Pt3Rh3Ni2 in Im-3m, (100) face; r2SCAN; surface energy: 2.32 J/m²
Na7La8NS14 in Cm; r2SCAN; formation energy: -2.08 eV per atom
LiTi4Ta14Re16Bi4 in P4/mmm; r2SCAN; volume: 17.8 Å³ per atom
columbium carbide in P2/m, spin-unpolarized; r2SCAN; formation energy: -0.39 eV per atom [experiment: NbC (cubic, Fm-3m): formation enthalpy = -138.1 kJ/mol (298 K)]
HfAl4CSe6 in F-43m, (110) face; r2SCAN; ionization potential: 5.97 eV
NbBiRb2O6 in Amm2; r2SCAN; bulk modulus: 99 GPa
Hf6Ta3Sn4C6 in P-3m1; LDA; density: 12.55 g/cm³; energy above competing phases: 5 meV/atom; states at Fermi level: 0.31 per eV per atom
MoTi3N4 in I-43m; r2SCAN; formation energy: -1.55 eV per atom
AlCs3O3 in C2/m; G₀W₀@r²SCAN; least direct gap by G0W0 from r2SCAN: 5.24 eV; excess of the least direct gap over the band gap by G0W0 from r2SCAN: 0.14 eV
B2 RhAl in Pm-3m; r2SCAN; energy of the cheapest swap of two unlike atoms: 4.33 eV
Lu2O2Te in P21/m; PBEsol; density: 9.05 g/cm³; energy above competing phases: -97 meV/atom
KIrSeS in P-3m1; r2SCAN; density: 6.54 g/cm³; energy above competing phases: 17 meV/atom; cohesive energy: 4.17 eV/atom
RaBaGaTaO6 in F-43m; r2SCAN; formation energy: -2.95 eV per atom
Pd3NiS4 in P42/m; r2SCAN; density: 6.28 g/cm³; energy above competing phases: -10 meV/atom; cohesive energy: 4.08 eV/atom
Zr6Ca2SrN9 in C2/m; r2SCAN; shear modulus: 141 GPa; Young's modulus: 340 GPa
ZnCdTl2F6 in P2/c; HSE06; theoretical band gap: 3.80 eV